Simulation summary

HSE06+D3(BJ) predicts that monoclinic VF₅ (space group No. 9) (at 0.5 GPa) has a lowest optical phonon at the zone centre (negative if imaginary) of -32.99 cm⁻¹.
MACE-MPA-0 (machine-learned potential) gives β-cristobalite SiO₂ (space group No. 122) (+1.5% biaxial strain in the (110) plane) a lowest optical phonon at the zone centre (negative if imaginary) of 105.8 cm⁻¹.
PBEsol predicts that KBa2BiO (space group P4/mmm) has a lowest optical phonon at the zone centre (negative if imaginary) of 32.95 cm⁻¹.
PBEsol gives MgZn3O4 (space group P-43m) a lowest optical phonon at the zone centre (negative if imaginary) of 129.2 cm⁻¹.
r²SCAN predicts that rhombohedral In₃Ga₂AsSb₄ (space group No. 160) has a lowest optical phonon at the zone centre (negative if imaginary) of 28.00 cm⁻¹.
PET-OMat-S (machine-learned potential) gives tetragonal Ti₄PtLi (space group No. 123) a lowest optical phonon at the zone centre (negative if imaginary) of 104.6 cm⁻¹.
rVV10 predicts that monoclinic PtNiSe₄ (space group No. 12) (on the lattice of PtNiS4) has a lowest optical phonon at the zone centre (negative if imaginary) of 86.74 cm⁻¹.
PBEsol gives A15 V3Sn (space group Pm-3n) (-1% uniaxial strain along [110]) a lowest optical phonon at the zone centre (negative if imaginary) of 87.15 cm⁻¹.
PBEsol gives tetragonal Y₃Cd₂Ag (space group No. 123) a lowest optical phonon at the zone centre (negative if imaginary) of 67.67 cm⁻¹, a resistivity from phonons at 300 K (in the basal plane) of 47.55 μΩ cm, a resistivity from phonons at 300 K (along c) of 56.31 μΩ cm, an electron-phonon coupling constant λ of 0.454 and an electrons' mean free path at 300 K of 3.256 nm.
MACE-MPA-0+D3(BJ) (machine-learned potential) predicts that ScBrI2 (space group C2/m) (at 3 GPa) has a lowest optical phonon at the zone centre (negative if imaginary) of 37.07 cm⁻¹.
rVV10 gives orthorhombic Ta₂NbMoS₈ (space group No. 25) a lowest optical phonon at the zone centre (negative if imaginary) of 20.09 cm⁻¹.
PBEsol predicts that Cu2CdSiS2Te2 (space group C2) has a lowest optical phonon at the zone centre (negative if imaginary) of 50.12 cm⁻¹.